Simulation summary

rev-vdW-DF2 gives cleavage of SiH4* into SiH3* + H* on a Mo3Si(110) slab terminated by Si and pre-covered by 3.0 CO per nm² (1.35 nm² cell) (remark: not checked against measurements) a reaction energy with each species adsorbed separately of 0.11 eV.
RPBE//rev-vdW-DF2 gives the reaction Rh(cyclo[CCHCHCHCH])(CO)2* → Rh(CO)2* + cyclo[CCHCHCHCH]* on Rh(100) (remark: this method puts whole depositions too far uphill; an adsorbate's ring lies on the surface, and has nearly left its metal) a reaction energy with each species adsorbed separately of 0.42 eV.
RPBE//rev-vdW-DF2 gives the surface step Ir(chd)* + O* → Ir* + cyclo[CH(O)CHCH2CH2CHCH]* on the Ir(100) surface (chd: 1,3-cyclohexadiene) (remark: this method puts whole depositions too far uphill) a reaction energy with each species adsorbed separately of 1.02 eV.
r2SCAN+rVV10 gives the etch step *Al + *OH + HCl(g) → *Al-Cl + H2O(g) (HCl turning OH into H2O) on AlN(0001), with OH on three in four of the top Al atoms and H2O on the rest (1.00 nm² cell) (remark: not checked against measurements; other bonds change too; the polar slab has an unscreened field; the surface is metastable, as it has a lower form) a reaction energy from separated reactants to separated products of -0.28 eV and an energy change on forming the adsorbed products from the separated reactants of -0.55 eV.
rev-vdW-DF2 gives the reaction Co(tmeda)Cl2* + BH2* → Co(tmeda)Cl* + BH2Cl* on Co(0001) (tmeda: tetramethylethylenediamine) (remark: this method puts whole depositions too far uphill; a bond is so stretched that an adsorbate may be little more than its pieces; a pose with a barely broken bond is lower) a reaction energy with each species adsorbed separately of 0.20 eV.
rev-vdW-DF2 gives the reaction HCOOH* → COOH* + H* on Mo(321) precovered with 9.0 CO per nm² (1.11 nm² cell) (remark: not checked against measurements; the surface itself rearranges; the layer rearranges into a higher form than its reference, and a lower one may exist; the layer has a lower arrangement that the search missed; the search may have missed a lower arrangement of the layer) a reaction energy with each species adsorbed separately of -0.33 eV.
RPBE//rev-vdW-DF2 gives the reaction Sc(Me-amd)2* → Sc(CH3NC(CH3)NCH2)(Me-amd)* + H* on Sc/Si-terminated ScSi(010) (axes c < a < b) (Me-amd: N,N'-dimethylacetamidinate) (remark: this method puts whole depositions too far uphill) a reaction energy with each species adsorbed separately of 0.06 eV.
HSE06-D3(BJ)//r2SCAN+rVV10 gives the reaction O-H* + O-AlBr2* → (O)2AlBr* + HBr (later ligand exchange; following O-H* + AlBr3 → O-AlBr2* + HBr; the grafted Al is bonded to one O and one OH of the surface) on amorphous SiO2 with 4.1 OH per nm² (1.45 nm² cell) (remark: not checked against measurements; one patch of a glass that a learned potential made; other bonds change too) an energy of reaction to the separated products of 1.88 eV, an energy of reaction to the adsorbed products (desorption not included) of 1.00 eV and an E_des of the gaseous product of 0.87 eV.